r2SCAN+SOC run on HfFe2Si2 (hafnium iron silicide) (space group Pbcm) finished: orbital moment μL of Hf for spins parallel to the c axis = 0.001 Bohr magnetons, Hf orbital magnetic moment (spin quantization axis along b) = 0.002 Bohr magnetons
r2SCAN+SOC run on intermetallic MnNi14Pt (space group Amm2) finished: orbital moment μL of Mn for spins parallel to the c axis = 0.018 Bohr magnetons, orbital moment μL of Pt for spins parallel to the c axis = 0.056 Bohr magnetons, orbital moment μL of Mn for spins parallel to the a axis = 0.018 Bohr magnetons, orbital moment μL of Pt for spins parallel to the a axis = 0.048 Bohr magnetons
r2SCAN+SOC run on intermetallic CaCo2Ga (space group P63/mmc) finished: orbital moment μL of Ga for spins parallel to the c axis = -0.005 Bohr magnetons, orbital moment μL of Ga for spins parallel to the a axis = 0.006 Bohr magnetons
r2SCAN+SOC run on NaVF4 (sodium vanadium fluoride) (space group P21/c) finished: orbital moment μL of V for spins parallel to [1 0 0.15] = -0.040 Bohr magnetons
r2SCAN+SOC run on intermetallic Fe4NiPt5 (space group P4/mmm) finished: orbital moment μL of Ni for spins parallel to the a axis = 0.052 Bohr magnetons
r2SCAN+SOC run on double perovskite Ca2CrO6Sb finished: orbital moment μL of Cr for spins parallel to [−0.91 0 1] = -0.028 Bohr magnetons, orbital moment μL of Cr for spins parallel to [1 0 0.49] = -0.028 Bohr magnetons
r2SCAN+SOC run on intermetallic CrRh3Ir2 (space group P21/m) finished: orbital moment μL of Cr for spins parallel to [−0.01 0 1] = 0.040 Bohr magnetons, orbital moment μL of Cr for spins parallel to [1 0 0.01] = 0.050 Bohr magnetons
r2SCAN+SOC run on intermetallic RhPd3Pt4 (space group I4/mmm) finished: orbital moment μL of Rh for spins parallel to the c axis = 0.069 Bohr magnetons, orbital moment μL of Pt for spins parallel to the c axis = 0.101 Bohr magnetons, orbital moment μL of Rh for spins parallel to the a axis = 0.051 Bohr magnetons, orbital moment μL of Pt for spins parallel to the a axis = 0.128 Bohr magnetons
r2SCAN+SOC run on intermetallic Ti2CoPd9 (space group P4/mmm) finished: orbital moment μL of Co for spins parallel to the c axis = 0.073 Bohr magnetons, Co orbital magnetic moment (spin quantization axis along b) = 0.094 Bohr magnetons
r2SCAN+SOC run on intermetallic Nb5Cr4Fe (space group P4/mmm) finished: orbital moment μL of Fe for spins parallel to the a axis = 0.025 Bohr magnetons
r2SCAN+SOC run on Hf2Fe5B4 (hafnium iron boride) (space group Fmmm) finished: Hf orbital magnetic moment (spin quantization axis along b) = -0.031 Bohr magnetons
r2SCAN+SOC run on LiFeMo2O8 (lithium iron molybdenum oxide) (space group P-1) finished: orbital moment μL of Fe for spins parallel to [0.38 1 0.69] = 0.013 Bohr magnetons, orbital moment μL of Fe for spins parallel to [1 −0.16 0.48] = 0.013 Bohr magnetons
r2SCAN+SOC run on Bi4VTe7 (bismuth vanadium telluride) (space group P-3m1) finished: orbital moment μL of V for spins parallel to the a axis = -0.037 Bohr magnetons
r2SCAN+SOC run on Cu2NiS3 (copper nickel sulfide) (space group Imm2) finished: orbital moment μL of Ni for spins parallel to [−0.92 1 0] = 0.067 Bohr magnetons
r2SCAN+SOC run on intermetallic MnCo5Ga4 (space group P4/mmm) finished: orbital moment μL of Mn for spins parallel to the c axis = 0.014 Bohr magnetons, orbital moment μL of Mn for spins parallel to the a axis = 0.014 Bohr magnetons
r2SCAN+SOC run on NaGdTiO4 (space group P4/nmm) finished: orbital moment μL of Gd for spins parallel to the c axis = 0.013 Bohr magnetons, orbital moment μL of Gd for spins parallel to the a axis = 0.015 Bohr magnetons
r2SCAN+SOC run on ZrCoPtZn (space group F-43m) finished: orbital moment μL of Co for spins parallel to the c axis = 0.045 Bohr magnetons
r2SCAN+SOC run on intermetallic Y2CoNi (space group P21/m) finished: orbital moment μL of Co for spins parallel to [1 0 0.21] = 0.064 Bohr magnetons, orbital moment μL of Ni for spins parallel to [1 0 0.21] = 0.022 Bohr magnetons, orbital moment μL of Co for spins parallel to [0.10 0 1] = 0.063 Bohr magnetons, orbital moment μL of Ni for spins parallel to [0.10 0 1] = 0.023 Bohr magnetons
r2SCAN+SOC run on Fe4Rh5Pt (space group P4/mmm) finished: orbital moment μL of Pt for spins parallel to the c axis = 0.122 Bohr magnetons, orbital moment μL of Pt for spins parallel to the a axis = 0.126 Bohr magnetons
r2SCAN+SOC run on MoFe2GaN (molybdenum iron gallium nitride) (space group P4/mmm) finished: orbital moment μL of Fe for spins parallel to the c axis = 0.049 Bohr magnetons, orbital moment μL of N for spins parallel to the c axis = -0.005 Bohr magnetons
r2SCAN+SOC run on intermetallic Co4Ni2Ir3 (space group C2/m) finished: Ni orbital magnetic moment (spin quantization axis along b) = 0.041 Bohr magnetons
r2SCAN+SOC run on LiMg14MnO16 (lithium magnesium manganese oxide) (space group Pmmm) finished: orbital moment μL of Mn for spins parallel to the a axis = -0.014 Bohr magnetons, orbital moment μL of Mn for spins parallel to the c axis = -0.013 Bohr magnetons
r2SCAN+SOC run on intermetallic TaNiRhGa (space group I-4m2) finished: orbital moment μL of Ta for spins parallel to the c axis = -0.006 Bohr magnetons, orbital moment μL of Ga for spins parallel to the c axis = -0.007 Bohr magnetons
r2SCAN+SOC run on intermetallic TiV5Ga2 (space group P-4m2) finished: orbital moment μL of Ti for spins parallel to [0.10 0.10 1] = -0.003 Bohr magnetons